the GaN(000-1)/Fe3Pt interface was studied in r²SCAN with HSE06 band edges (remark: this method failed its lab check), where its electron barrier equals 1.34 eV and its hole barrier equals 1.81 eV. Within r²SCAN+rVV10 with HSE06 band edges, monolayer BiOCl on TiTe2 (remark: this method failed a lab check: a barrier's change between two contacts, against spectra) is found to have an electron barrier of 0.228 eV. Within r²SCAN+rVV10 with HSE06 band edges, Nb3Pt(111) [Pm-3n]/BiPO4(0001) [P3121] (remark: this method failed a lab check: a barrier's change between two metals on one substrate) is found to have an electron barrier of 1.16 eV. the InGaP2(001)/Ho interface was studied in r²SCAN with HSE06 band edges (remark: this method failed a lab check: a barrier's change between two contacts on one III–V crystal; this method failed a lab check: a barrier's change between two nitrides or other such compounds on Si or Ge; 4f levels left out), where its electron barrier equals 0.27 eV and its hole barrier equals 1.46 eV. the InP(110)/MgLa interface was studied in r²SCAN with HSE06 band edges (remark: this method failed its lab check), where its electron barrier equals 0.15 eV. Within r²SCAN+rVV10 with HSE06 band edges, the IrO2(110)–ML BiOCl interface (remark: the sheet didn't stay whole; this method failed a lab check: a barrier's change between two contacts, against spectra) is found to have an electron barrier of 0.189 eV. I4/mcm Ni2B(110) on Cmcm TlI(010) was studied in r²SCAN+rVV10 with HSE06 band edges (remark: this method failed a lab check: a barrier's change between two metals on one substrate), where its electron barrier equals 0.58 eV. NiSb(10-10) [P63/mmc]/GeO2(10-10) [P3121] was studied in r²SCAN+rVV10 with HSE06 band edges (remark: this method failed a lab check: a barrier's change between two metals on one substrate), where its electron barrier equals 1.46 eV and its hole barrier equals 3.97 eV. Within r²SCAN+rVV10 with HSE06 band edges, P213 CoSi(110) on R3c BiAlO3(11-20) (remark: this method failed a lab check: a barrier's change between two metals on one substrate) is found to have an electron barrier of 0.71 eV. Within r²SCAN with HSE06 band edges, HfSi on InGaAs2(001) (remark: this method failed a lab check: a barrier's change between two contacts on one III–V crystal; this method failed a lab check: a barrier's change between two nitrides or other such compounds on Si or Ge) is found to have an electron barrier of -0.06 eV. Zr2InN(0001) [P63/mmc]/Bi2SiO5(100) [Cmc21] was studied in r²SCAN+rVV10 with HSE06 band edges (remark: this method failed a lab check: a barrier's change between two metals on one substrate), where its electron barrier equals 1.22 eV. Within r²SCAN+rVV10 with HSE06 band edges, CuS(0001) [P63/mmc]/Bi2O2Se(101) [I4/mmm] (remark: this method failed a lab check: a barrier's change between two metals on one substrate) is found to have an electron barrier of 0.55 eV and a hole barrier of 0.31 eV.